Formula & System & Method & Remark & a-axis lattice constant [angstrom] & Cell length b [angstrom] & Cell parameter c [angstrom] \\
\hline
ZrO$_{2}$ (polar orthorhombic Pca2₁) doped with Y on 6.25% of the cation sublattice and charge-balanced by vacancies on 1.56% of O sites & (111) film, biaxial strain ε = -1%, one quasi-random cation arrangement in a Zr$_{30}$Y$_{2}$O$_{63}$ cell & PBEsol & not checked against measurements & 5.238 & 5.049 & 5.092 \\